Q: What does DFT (LDA) give for antipolar orthorhombic (Pbca) ZrO2 with Al on 6.25% of the cation sites and compensating vacancies on 1.56% of the O sites (clamped to the polar phase's (001) plane at -3% biaxial strain, in its own lowest orientation, one quasi-random Zr30Al2O63 cell) (remark: not checked against measurements)?
A: The smallest of the three pseudocubic lattice parameters is 4.850 Å, the pseudocubic lattice parameter bpc, with apc ≤ bpc ≤ cpc is 5.034 Å and the largest of the three pseudocubic cell lengths is 5.231 Å.

Task: estimate the optB88-vdW on rev-vdW-DF2 geometries result for an ordered monolayer of the thiol C18H38S (R-SH → RS* + H*, R = octadecyl, H* on a surface anion) on pristine m-WO3(001) (remark: this kind of calculation missed its lab check; at one density or more, protons moved, so the layer isn't quite the equation's product).
Answer: grafting density σ with the lower energy per molecule (tested at 1.84 and 3.69) 3.69 molecules/nm²